Calculations on a single Mo adatom on the Al(111) surface whose outermost layer is one-quarter Pt with r2SCAN+rVV10 (remark: not checked against measurements; the adatom is metastable, as it's lower once it enters or rearranges the surface; it may sink or react before it hops; a lower route may have been missed; the added element's arrangement is assumed) yield an adatom–surface atom exchange barrier, Eex of 0.137 eV.